When B<sub>Si</sub> (site 3 of 6) in trigonal ordered Ge<sub>0.25</sub>Si<sub>0.75</sub> in P3m1 (1 in 24) is calculated with DFT-PBEsol, the calculated ε(lowest unoccupied) − ε(highest occupied) is 0.000 eV.